Simulation summary

r2SCAN+rVV10 gives a free-standing (100) slab of polar orthorhombic (Pca21) Hf0.5Zr0.5O2 with 6 cation layers (c as polar axis, alternating Hf and Zr planes, 1×2 cell, no passivation, 1 Zn for Hf with 1 O vacancy per cell of 51 Å², dopants in the top cation layer at the face lower in vacuum level before doping) (remark: not checked against measurements) a solution energy, taking up wurtzite ZnO and giving off monoclinic HfO2 of -0.071 eV per Zn and a ΔE_vac(doped) − ΔE_vac(undoped), both taken as the originally higher-E_vac face minus the originally lower one of 0.00 eV.

PBEsol on r2SCAN+rVV10 geometries predicts that a (100) slab in vacuum with 7 cation layers cleaved from bulk rock-salt MgO (space group Fm-3m) (bare 3×3 supercell of 79 Å² with 1 Zn substituting for Mg, dopants at mid-film) (remark: not checked against measurements) has a solution energy (taking up wurtzite ZnO and giving off rock-salt MgO) of 0.188 eV per Zn and a vacuum-level step change abs(ΔE_vac(doped) − ΔE_vac(undoped)) of 0.00 eV.